RPBE on rescaled r2SCAN geometries run on W [#229], freestanding 0.67 nm (110) film, thickness: 3 atomic layers, adsorbate: H (ordered, top side only), coverage: 7 atoms/nm² (remark: not checked against measurements) finished: hydrogen adsorption energy ΔE_ads per adatom (referenced to ½ H2, negative if favorable, without zero-point correction) = -0.67 eV
HSE run on Si, interstitial iron atom, charge +1, spin 3/2, about C3v symmetry, nucleus: Si with 4 Si at 2.33 to 2.35 Å, 4.8 Å from the atom with the most spin (remark: the isotropic part lacks core polarization) finished: ²⁹Si isotropic hf coupling (A_xx + A_yy + A_zz)/3 = -5.86 MHz, anisotropic HF interaction constant b for ²⁹Si (defined by A∥ = a + 2b) = -1.13 MHz
PBEsol ΔSCF on r2SCAN+rVV10 geometries run on Ru(0001), with a quarter layer of O in hcp hollows (2×2), surface Ru atom (bonded to O and 9 Ru, and to C and W of the adsorbate; 1.1 Å below the adsorbate-free surface's top heavy atom; one of 2 alike) beside reacted W(CO)6 (split into C5O5W (on Ru) and CO (on Ru)), coverage 0.99 per nm² (remark: its lab check passed, but had no case like this; other products may be lower) finished: Ru 3d5/2 core-level binding energy relative to E_F (calibrated against one experimental peak) = 280.05 eV, ΔBE(Ru 3d5/2) vs. the substrate peak = 0.06 eV
GGA-PBEsol run on NiAl [Pm-3m], randomly placed Ni atoms on Al sites, 11.8 per 100 lattice sites, or 24% of the Al sites (remark: a cell changed shape, which a film might not allow) finished: RMS atomic displacement from lattice sites = 0.09 angstrom, largest principal strain against the perfect crystal at equal volume (in any cell, uncertain by up to 2 points) = 7.4 %
GGA-PBEsol run on α-cristobalite SiO2(101) with 4.9 NH2 per nm², band of the antisymmetric N-H stretch of NH2 bonded to Si (4 modes per cell) at the reacting site after the step N-H* + HfCl4 → N-HfCl3* + HCl, 1.6 nm² cell (remark: not checked against measurements; one of several forms of this termination; the product may have lower forms) finished: out-of-plane IR intensity per cell = 21 km/mol
LAK + Boltzmann transport with a constant mean free path run on Cu1 Nb1 Te2 [#11], at the r2SCAN equilibrium geometry, lattice constants ordered b < a < c (remark: not checked against measurements) finished: Δρ_⊥/ρ_0 (orbital, averaged over three axes, Bλ = 100 T·nm) = 2.0 %, Δρ_⊥/ρ_0 (orbital, averaged over three axes, Bλ = 1000 T·nm) = 54 %, ordinary (orbital) longitudinal magnetoresistance averaged over three axes at a field–mean-free-path product of 100 T nm = 1.0 %, ordinary (orbital) longitudinal magnetoresistance averaged over three axes at a field–mean-free-path product of 1000 T nm = 24 %
r²SCAN run on amorphous indium gallium oxide with an atomic In:Ga ratio of 1:1, O atom (bonded to 2 In and 1 Ga; 3.19 Å from the defect) at interstitial H (charge -1; as H on metal; nearest metals Ga at 1.7 Å, In at 2.0 Å, Ga at 3.3 Å, In at 3.3 Å and In at 3.4 Å) (remark: not checked against measurements; a learned potential made the glass; usually not the lowest form at this charge; without the cell's charged background, about 0.2 eV higher per unit of positive charge; with the core hole its sign may differ) finished: initial-state contribution to the O 1s binding energy shift from the average over O atoms in the defect-free film = -0.29 eV, initial-state contribution to the O 1s binding energy shift, referenced to the same atom with no defect present = -0.12 eV
r²SCAN run on Hf1 O4 Zr1 [#65], substitutional sodium impurity at the hafnium site finished: number of unpaired electrons (q = -1) = 0.0, number of unpaired electrons (q = -2) = 1, number of unpaired electrons (q = -3) = 0.0
GGA-PBEsol run on HfO2 + 12.5 at.% Ga + 12.5 at.% Nb (cation basis), orthorhombic Pbca, antipolar, cell and ions relaxed to zero stress, single Hf24Ga4Nb4O64 SQS cell (remark: not checked against measurements) finished: total energy difference with respect to the polar Pca2_1 polymorph = 10.5 meV per formula unit
PBEsol (partly with r2SCAN force constants) + T-matrix and Boltzmann transport run on alpha-BeO, substitutional silicon impurity at the beryllium site, defect charge +2, concentration 1e20 cm⁻³, carrier-phonon scattering not included (remark: the same calculation in r2SCAN missed its lab check on dopants that give free carriers; the defect's scattering is probably a little low; the force constants are rough) finished: average phonon-defect scattering rate at 3 THz = 0.48 ns⁻¹, average phonon-defect scattering rate at 4 THz = 1.8 ns⁻¹, average phonon-defect scattering rate at 6 THz = 15 ns⁻¹, average phonon-defect scattering rate at 8 THz = 82 ns⁻¹, average phonon-defect scattering rate at 12 THz = 78 ns⁻¹, average phonon-defect scattering rate at 16 THz = 180 ns⁻¹
LAK run on hcp Cd, after r2SCAN structural relaxation finished: mean Fermi velocity v_F = 15.9 ×10⁵ m/s
rev-vdW-DF2 run on decomposition of the PO adsorbate to O and P adatoms on molybdenum (110) (remark: not checked against measurements) finished: reaction energy E_rxn, non-interacting separate adsorbates = -1.78 eV
r²SCAN run on interstitial N at the coincidence interface of Si-terminated CoSi2(111) with β-Si3N4(0001), one solute atom per 0.49 nm², matched at 4:1 surface cells, rotated by 0°, Si3N4 strained by -1.2% and -1.2% (remark: not checked against measurements; an idealized interface, with no sites tried inside the Si3N4; may not be fully relaxed; the fracture surfaces are metastable) finished: free-surface segregation energy from an interstitial site in bulk CoSi2 (negative if bound), solute on the CoSi2 fracture surface = -1.11 eV
transition-state theory on r2SCAN+rVV10 run on amorphous carbon-doped silicon oxide (SiCOH) with a methyl/Si molar ratio of one third (represented by Si30C10O55H30), one CO2 molecule, in the ring of 11 Si and 11 O atoms forming one cell's bottleneck, centred 1.64 Å from the nearest atom of the undisturbed network, closest approach 2.38 Å (O to H) (remark: not checked against measurements; the glass is a bond-switching model; uncertain by an order of magnitude or more; a real film may be far more permeable) finished: common logarithm of that cell's permeation coefficient in mol/(m s Pa) for a dilute gas at 200 °C = -17.7, common logarithm of that cell's permeation coefficient in mol/(m s Pa) for a dilute gas at 400 °C = -16.8
r2SCAN-D4//ωB97X-D3(BJ) run on electron-impact cracking of Pt(CO)3(NH3) gas to Pt(CO)3⁺ + NH3 + 2e⁻ (remark: not checked against measurements) finished: thermochemical onset at 0 K = 9.03 eV
r2SCAN+rVV10 run on HF adsorbed on bare tetragonal SrTiO3(001), SrO-ended, coverage 0.83 per nm², reacted: split into F (on Sr) and H (on O), 1 F-H bond opened (remark: the real surface's reconstruction is left out) finished: minimum F-Sr distance between adsorbate F and surface Sr = 2.47 angstrom, minimum H-O distance between adsorbate H and surface O = 0.98 angstrom, shortest H-bond distance r(H···F), surface O-H donor = 1.59 angstrom
ωB97X-D3(BJ) run on gaseous Ir(Me-amd)(C2H4)2⁺, doublet, cation of: (N,N'-dimethylacetamidinato)bis(ethylene)iridium finished: largest C2H4-Ir-N angle = 163 degrees, N–Ir–N valence angle = 64 degrees
ωB97M-V//ωB97X-D3(BJ) run on gas-phase electron–CClBr collision process yielding the CCl⁺ fragment ion, a neutral Br atom and 2 free electrons finished: thermochemical onset at 0 K = 11.35 eV
r²SCAN run on amorphous InGaZnO4 (cooled at 3 K/ps), O atom (of a hydroxyl; neighbours Ga at 1.98 Å (which has 5 O), Ga at 2.04 Å (5 O), Zn at 2.40 Å (5 O); H at 0.963 Å; 0.96 Å from the defect) at interstitial H (charge -1; as a hydroxyl; nearest metals Ga at 2.6 Å, Ga at 2.6 Å, Zn at 3.1 Å, Zn at 3.1 Å and Zn at 3.2 Å) (remark: not checked against measurements; a learned potential made the glass; metals trap two of the electrons, and in HSE06 such forms are almost never as stable as charge +1; includes a lasting rearrangement of the glass; without the cell's charged background, about 0.2 eV higher per unit of positive charge; with the core hole its sign may differ) finished: initial-state contribution to the O 1s binding energy shift from the average over O atoms in the defect-free film = 0.77 eV, initial-state contribution to the O 1s binding energy shift, referenced to the same atom with no defect present = 1.16 eV
scalar-relativistic Hartree-Fock run on an isolated pair of neutral Mo and Bi atoms, lowest electronic state found, relative to the separate atoms (remark: not checked against measurements) finished: interaction potential at an internuclear distance of 0.9 Å = 482.0 eV, interaction potential at an internuclear distance of 1 Å = 310.0 eV, interaction potential at an internuclear distance of 1.1 Å = 206.2 eV
r2SCAN on r2SCAN+rVV10 geometries run on bare α-Al2O3(0001), reacted HBr (split into Br (on Al) and H (on O)), coverage 0.73 per nm² (remark: other products may be lower) finished: vacuum level with the adsorbate relative to that of the adsorbate-free surface = 0.66 eV
optB88-vdW//rev-vdW-DF2 run on elementary step CCCCC* → CCC* + C2* on Si-terminated IrSi(011) (b < a < c setting) (remark: not checked against measurements) finished: reaction energy E_rxn, non-interacting separate adsorbates = 0.46 eV
RPBE ΔSCF on r2SCAN+rVV10 geometries run on bare RuAl(110), surface Ru atom (bonded to 6 Al and 4 Ru, and to Si of the adsorbate; 0.1 Å above the adsorbate-free surface's top heavy atom) beside intact adsorbed SiH3, coverage 1.00 per nm² (remark: its lab check passed, but had no case like this; partly dissociated, with a bond stretched by over 18%; its calibration, in a metal, may not carry over; at best metastable, as a reacted form is lower) finished: Ru 3d5/2 core-level binding energy relative to E_F (calibrated against one experimental peak) = 278.84 eV
r²SCAN run on Si2 Ti1 [#70], F_i diffusion, with a the shortest axis and c the longest, at the highest saddle for diffusion within the (010) plane, F next to 2 Ti and 2 Si, host Si displaced off the lattice sites finished: energy ħω of the lower of the two F modes transverse to the diffusion path (frozen lattice) = 44 meV, energy ħω of the higher of the two F modes transverse to the diffusion path (frozen lattice) = 61 meV